{"formula": "tetragonal P4mm KNbO₃(001) slab between two TiN(001) contacts held at the same potential", "case": "16 cation planes thick, ending in NbO2 below and KO above, rock-salt TiN strained to fit the film, started as one domain, polarized away from the top interface", "xc": "RPBE on r2SCAN+rVV10 geometries", "remark": "the same calculation in HSE06 missed its lab check; the electrode is strained by up to 6.0%; sensitive to the k-mesh; carriers spilled into the film in r2SCAN+rVV10, so barriers and fields reflect a pinned band edge, not the interface", "electron barrier (interface that the polarization points away from) [eV]": -0.42, "electron barrier (interface that the polarization points toward) [eV]": -0.33, "hole barrier (interface that the polarization points away from) [eV]": 2.06, "hole barrier (interface that the polarization points toward) [eV]": 1.97}